First-principles data

## bare zinc-blende ZnS(110), recoil ejection of S from the surface, kick along the outward normal to the S atom, which has 4 S-Zn bonds to the surface and lies 2.05 Å below the highest atom, 1.22 nm² cell at 0 K
DFT (r2SCAN) results
remark: not checked against measurements
unrelaxed removal energy of neutral S (all atoms fixed): 7.34 eV

## gallium zinc oxide (amorphous, 1 Ga per 2 Zn), O atom (bonded to 1 Ga and 2 Zn at 1.81 to 1.91 Å), defect-free, melt-quenched sample 5
HSE06 on r²SCAN geometries results
remark: such values missed their lab check; a learned potential made the glass
electric quadrupole coupling constant C_Q of the O-17 nucleus: 4.86 MHz

## wolfram in Pm-3n, substitutional Na, lowest-energy inequivalent site
DFT (r2SCAN) results
Bader charge on Na: 0.72 e
magnetic moment on the Na atom: 0 μ_B
relaxation volume: 0.8 Å^3
d_min(Na-W): 2.56 Å

## MgZnO2 (Pmc21) with W on 6.25% of the Zn sites (1.3×10²¹ cm⁻³), ordered alloy, periodic array of neutral dopants, at the undoped r2SCAN lattice, site symmetry 1, no spin-orbit coupling
TASK on r²SCAN geometries results
remark: not checked against measurements; another form is close in energy, and other methods may prefer it; one dopant per cell can't show mixed charge states
number of delocalized host-band carriers per dopant atom: 0.00

## gallium zinc oxide (amorphous, 2 Ga per 1 Zn), O atom (bonded to 3 Ga; 2.99 Å from the defect) at an O vacancy (charge 0; the missing O was bonded to 3 Ga; nearest metals Ga at 1.4 Å, Ga at 1.5 Å, Ga at 2.8 Å, Ga at 3.4 Å and Ga at 3.6 Å)
LAK on r²SCAN geometries results
remark: such values missed their lab check; a learned potential made the glass; includes a lasting rearrangement of the glass
electric quadrupole coupling constant C_Q of the O-17 nucleus: 6.13 MHz

## initially bare α-Al2O3(0001), after replacing 7.3 O per nm² by S, lateral cell area of 1.37 nm²
r²SCAN+rVV10 results
remark: a rebuilt layer, which a real surface needn't reach
mean net atomic charge (Bader) before modification, surface Al that gains 1 added S neighbours: 2.59 e
q_Al from Bader analysis, averaged over surface Al with 1 bonded added S, after modification: 2.54 e
mean d(Al–O) of intact back bonds, pre-modification, surface Al receiving 1 added S: 1.875 Å
mean bond distance from surface Al carrying 1 added S to its back-bonded O neighbors, intact bonds, after modification: 1.832 Å

## β-phase Ga2O3(010) surface after hydroxylation, with areal densities of 5.8 nm⁻² for terminal OH and 5.8 nm⁻² for bridging OH, reaction OH* + HCOOH → O2CH* + H2O (surface group's replacement), 1.37 nm² slab cell
RPBE//r²SCAN+rVV10 results
remark: not checked against measurements
E_ads of the unreacted molecule (negative = bound): -0.14 eV
overall reaction energy, from separated reactants to separated products: -0.11 eV
best-site reaction energy including product desorption, from separated reactants to separated products (best of the sites found): -0.24 eV
E_rxn with the gaseous product still adsorbed, relative to the separated reactants: -0.26 eV
energy required to desorb the gaseous product: 0.15 eV

## the gas-phase addition MoO2Br2 + H2S → MoO(OH)(SH)Br2
ωB97X-D3(BJ) results
S(products) − S(reactants) at 298 K and 1 bar: -149.5 J/(mol K)
zero-point energy correction to the reaction enthalpy: 14.7 kJ mol⁻¹

## BH3 adsorbed on Ir(211) already carrying 3.7 B adatoms per square nanometre, simulation cell of 1.09 nm² in the surface plane
RPBE//rev-vdW-DF2 results
remark: the same calculation in rev-vdW-DF2 missed its lab check on clean surfaces; a bond is so stretched that an adsorbate may be little more than its pieces; an adsorbed state may be short-lived
E_ads (negative if bound): -2.53 eV

## C at an interstitial site near the interface of nitrided SiO2 on 4H-SiC(11-20), 4H-SiC side of interface 2, 7.3 Å deep, C_1Si_2 in the +2 state, C_1Si_3 in the -2 state
DFT (r2SCAN) results
remark: one site in one model; the same calculation in HSE06 missed its lab check
Fermi level above the 4H-SiC VBM at which charge states +2 and +1 have equal formation energy: 0.55 eV
Fermi level above the 4H-SiC VBM at which charge states +1 and 0 have equal formation energy: 1.13 eV
Fermi level above the 4H-SiC VBM at which charge states 0 and -1 have equal formation energy: 2.28 eV
Fermi level above the 4H-SiC VBM at which charge states -1 and -2 have equal formation energy: 2.44 eV

## w-aluminium nitride, Si dopant on an Al site complexed with a Ti dopant on an Al site, +1 charge state, S = 1/2, symmetry close to C1
r²SCAN on HSE06 geometries results
total spin-up minus spin-down population of the Al atoms: 0.05 electrons
total spin-up minus spin-down population of the N atoms: 0.09 electrons
total spin-up minus spin-down population of the Si atoms: 0.01 electrons
total spin-up minus spin-down population of the Ti atoms: 0.85 electrons

## reaction SiH3N(CH3)2* → SiH2N(CH3)2* + H* on Si-terminated NbSi2(10-12) precovered with 3.9 CH3O per nm², simulation cell of 1.53 nm² in the surface plane
harmonic transition-state theory on RPBE//rev-vdW-DF2 results
remark: the layer rearranges into a higher form than its reference, and a lower one may exist; may be too fast, as any rise to the separated fragments isn't counted
base-10 logarithm of the reaction probability per incident gas molecule at 300 °C, if not blocked by the layer: -6.2

## Al4Sb3As in P-43m, Co on Al's site, an ordered alloy, with the pure elements as reservoirs
hybrid DFT (HSE06) results
remark: a hybrid suits this metal reservoir poorly; not checked against measurements
formation energy for E_F in the middle of the band gap: 0.88 eV
stable charge state q at midgap E_F: -1 e
E_form at the VBM (q = -1): 1.59 eV

## amorphous SiOₓ with x = 1.75 (modelled as Si40O70), one N2 molecule, at one cell's lowest site, centred 3.4 Å from the nearest atom of the undisturbed glass, closest contact N to O 3.31 Å, at rest
r²SCAN+rVV10 results
remark: the glass is a bond-switching model
net molecular charge (Bader): 0.00 e
molecular bond length: 1.112 Å
largest atomic displacement u_max (glass atoms only): 0.03 Å
glass-network distortion energy ΔE_dist: 0.00 eV

## pristine Rh(111), S atom (bonded to H and C, and to 2 Rh of the surface) of intact adsorbed MeSH, adsorbate coverage of 1.01 per nm²
r²SCAN ΔSCF on r²SCAN+rVV10 geometries results
remark: not checked against measurements; at best metastable, as a reacted form is lower
core-level S 2p3/2 binding-energy shift (relative to S bonded to H and C in gaseous MeSH, after adding the adsorbate-free surface's work function): -0.15 eV
initial-state part of the S 2p3/2 shift (relative to S bonded to H and C in gaseous MeSH, after adding the adsorbate-free surface's work function): 3.51 eV
final-state (screening) part of the S 2p3/2 shift (relative to S bonded to H and C in gaseous MeSH, after adding the adsorbate-free surface's work function): -3.66 eV

## gas-phase dissociative ionization e⁻ + ScCl3(NMe3) → ScCl2(NMe3) + Cl⁺ + 2 e⁻
r²SCAN-D4//ωB97X-D3(BJ) results
remark: not checked against measurements
thermodynamic energy threshold E_thr at 0 K: 18.47 eV

## polar Pca2_1 ZrO2(001) slab between the (110) faces of two molybdenum electrodes shorted together, thickness 8 cation planes, bcc Mo matched in-plane to the film, ideal abrupt single-domain model, P measured from the cubic fluorite reference, per outermost cation at the top interface 1/2 O taken out and 1/2 F put in, P directed at the top interface
r²SCAN+rVV10 results
remark: not checked against measurements
out-of-plane polarization ratio P_mid-film/P_bulk: 103 %

## monoclinic HfO2 in P21/c, F on O's site next to Nb on Hf's site, charge 0, spin 1, on the O site with 3 Hf at a mean 2.08 Å, about C1 symmetry, nucleus: Hf with 7 O at 2.02 to 2.26 Å, 3.92 Å from the atom with the most spin
PBEsol on HSE06 geometries results
Voronoi atomic spin population ρ: 0.018 electrons

## cobalt metal in Fm-3m, Mn_Co-N_i pair, supercell of 108 sites, pair distance 3.07 Å, 3 shared host neighbours, N with 6 neighbouring Co
DFT (r2SCAN) results
remark: not checked against measurements; r2SCAN overstates cobalt's moment
pair binding energy (positive when binding is favorable): 0.073 eV

## Pca2₁ ZrO2:N (3.12% anion-site substitution, 1.56% of O sites vacant for charge compensation), clamping: polar-phase (111) plane at 0% biaxial strain, orientation: lowest in energy for this phase, cell: Zr32O61N2
HSE06 on r²SCAN+rVV10 geometries results
remark: not checked against measurements
calculated band-gap energy (counting any defect levels): 4.64 eV

## clean Ge(111)-2×2 with adatoms, reaction SiH3Cl(g) → SiH3* + Cl* (dissociative adsorption; SiH3 goes to the Ge rest atom and Cl to the Ge adatom) at an adatom and the nearest rest atom (bare Ge and bare Ge), 1.66 nm² cell
rev-vdW-DF2//r²SCAN+rVV10 results
remark: not checked against measurements
E_ads of the unreacted molecule (negative = bound): -0.32 eV
energy of reaction, from isolated reactants to product: -0.76 eV

## amorphous InGaZnO4 with a low mass density of 5.53 g cm⁻³, O atom (bonded to 3 In and 1 Zn; 2.70 Å from the defect) at an O vacancy holding one H (charge -1; as H on metal; the missing O was bonded to 3 In and 1 Zn; nearest metals Zn at 2.1 Å, In at 2.3 Å, In at 2.5 Å, In at 2.5 Å and In at 2.8 Å)
DFT (r2SCAN) results
remark: such values missed their lab check; a learned potential made the glass; it may ionize in a larger cell; metals trap two of the electrons, and in HSE06 such forms are almost never as stable as charge +1
electric quadrupole coupling constant C_Q of the O-17 nucleus: -2.81 MHz
EFG asymmetry parameter η: 0.48

## N_O-H complex near the a-HfO2/a-In3GaZn2O8 interface, distance from interface 1 into the amorphous In3GaZn2O8: 0.5 Å
hybrid DFT (HSE06) results
remark: one site in one model; the passivant doesn't stay bonded at the defect
net magnetic moment (spin only) in charge state +2: 0.00 μ_B

## CH3CH2O(ads) on Mo(110) with an initial acetylacetonate coverage of 2.3 per nm², 1.75 nm² cell, acac: acetylacetonate
rev-vdW-DF2 results
remark: the layer has a lower arrangement that the search missed
shortest O–Mo bond length between adsorbate and surface: 2.11 Å
d_C–H of the adsorbed species: 1.10 Å
C–C bond length in the adsorbate: 1.51 Å
d_C–O of the adsorbed species: 1.45 Å

## reaction Ni(CH2CHCH2)(Cp)* → Ni(CH2CHCH)(Cp)* + H* on Si-terminated NiSi2(111) precovered with 2.6 N(CH3)2 per nm², simulation cell of 1.15 nm² in the surface plane
r²SCAN+rVV10//rev-vdW-DF2 results
remark: the same calculation in rev-vdW-DF2 missed its lab check on clean surfaces' barriers; it binds differently on the clean surface
transition-state energy relative to that on the clean surface, both referenced to the gas phase: 0.60 eV

## non-polar orthorhombic (Pbcn) HfO2 with Er on 6.25% of the cation sites and compensating vacancies on 1.56% of the O sites, clamped to the polar phase's (001) plane at -2% biaxial strain, in its own lowest orientation, one quasi-random Hf30Er2O63 cell
HSE06 on r²SCAN+rVV10 geometries results
remark: not checked against measurements; 4f levels left out
calculated band-gap energy (counting any defect levels): 4.98 eV

## CaMgSi2O6 in the amorphous state, reaction Si-O + NH3 → Si-NH2 + H-O of one molecule with one Si-O bond, at one 1.6 Å bond picked as typical, with the attacked Si bonded to 4 O, and the leaving O to 1 Si, 1 Mg and 1 Ca at angles of 118° and 144° to the bond
rev-vdW-DF2 on r²SCAN+rVV10 geometries results
remark: not checked against measurements; a learned potential made the glass; other bonds change too; the search is unsure in glasses with a metal
insertion energy of the intact molecule from the gas phase to a site beside the bond in the empty glass: 0.63 eV

## Nb4N3 in I4/mmm, O migration by the interstitial mechanism, at rest O takes a site of N and pushes that atom out, in the fastest direction, within the (001) plane, under 1 bar each of H2O and H2, as if the solution stayed dilute and no compound formed
r²SCAN+rVV10 + harmonic transition-state theory on rescaled r²SCAN geometries and vibrations results
remark: not checked against measurements; the lowest interstitial has a host atom off its site, which may take a high barrier to reach; in the undisturbed crystal it would dissolve less, bind to vacancies more strongly and perhaps move faster; one saddle of the network is mostly a move of host atoms, with an assumed prefactor; a lower path may have been missed; reaching this path from the most stable site may cost more; beyond the dilute limit, so only a formal value
log10 permeability in atoms/(m·s) at 100 °C: -19.0
log10 permeability in atoms/(m·s) at 400 °C: -1.4
log10 permeability in atoms/(m·s) at 800 °C: 7.0

## elemental tin in I4_1/amd, β-Sn structure, shear on the (110) plane in the [001] direction, all other stress components relaxed
DFT (r2SCAN) results
remark: this method missed its lab check; in r2SCAN an instability sets in before the peak
ideal shear strength τ_max (first peak of true stress vs. strain): 2.33 GPa
ratio of ideal shear strength to shear modulus: 0.086

## O diffusion along the Σ7 (0001) twist grain boundary in hcp Ru
RPBE results
remark: the same calculation in r2SCAN missed its lab check
E(substitutional O) − E(most stable O state there): 0.48 eV
ΔE(O_i) relative to the most stable O state there: 0.00 eV

## reactant adduct of the vapor-phase abstraction step Al(CH3)3 + CF3 → Al(CH2)(CH3)2 + CHF3, 2S+1 = 2
PBE0-D3(BJ)//ωB97X-D3(BJ) results
remark: not checked against measurements
enthalpy at 298 K with respect to the infinitely separated reactants: -13.3 kJ mol⁻¹

## h-BN in P63/mmc, Si on B's site next to Si on B's site, at the measured lattice, charge +1, spin 1/2, about C1 symmetry, nucleus: N with 3 B at 1.45 Å, 3.07 Å from the atom with the most spin
hybrid DFT (HSE06) results
isotropic hyperfine parameter A_iso of ¹⁴N: 12.9 MHz
dipolar hyperfine coupling T of ¹⁴N (A∥ = A_iso + 2T): 3.10 MHz
¹⁴N quadrupole coupling constant e²qQ/h: -0.04 MHz
Voronoi atomic spin population ρ: 0.070 electrons
integrated s spin density inside the atomic PAW sphere: 0.005 electrons
p-projected spin magnetization within the atom's PAW sphere: 0.036 electrons